Simulation summary

formula	symmetry	method	remark	effective mass of electrons [m_e]
KRb3AuBr2Cl	#6	HLE17	doubtful	0.74